r²SCAN run on BiSbO₃ in #76 finished: magnetic moment per atom = 0.00 μ_B/atom
HSE06+D3 run on Cu₂BeGeTe₄ in #82 finished: magnetic moment per atom = 0.00 μ_B/atom
r²SCAN run on Ti₇Ta in #187 finished: magnetic moment per atom = 0.00 μ_B/atom
r²SCAN run on Ca₂PbO₄ in #189 finished: magnetic moment per atom = 0.00 μ_B/atom
r²SCAN+U run on MgAlVO₄ in #74 finished: magnetic moment per atom = 0.00 μ_B/atom
r²SCAN+rVV10 run on Zn₂Ga₉AlSiAs₂Te₁₁Se₂ in #1 finished: magnetic moment per atom = 0.00 μ_B/atom
r²SCAN+rVV10 run on MgBe₄S₅ in #4 finished: magnetic moment per atom = 0.00 μ_B/atom
r²SCAN run on alpha-quartz SiO₂ finished: magnetic moment per atom = 0.00 μ_B/atom
r²SCAN run on Be₂GeSiN₄ in #20 finished: magnetic moment per atom = 0.00 μ_B/atom
r²SCAN run on Hf₃TaN₂ in #164 finished: magnetic moment per atom = 0.00 μ_B/atom
HSE run on CuHg₂AlTe₄ in #121 finished: magnetic moment per atom = 0.00 μ_B/atom
r²SCAN run on MgIr₂Sn₂ in #164 finished: magnetic moment per atom = 0.00 μ_B/atom
GGA-PBEsol run on Mo₃Tc₄Ge in #229 finished: magnetic moment per atom = 0.00 μ_B/atom
r²SCAN run on HfGeS4 in C2/m finished: magnetic moment per atom = 0.00 μ_B/atom
r²SCAN run on V₂PdAg₂N in #164 finished: magnetic moment per atom = 0.00 μ_B/atom
r²SCAN run on La₃Ag in #123 (remark: the magnetic order is undecided) finished: magnetic moment per atom = 0.22 μ_B/atom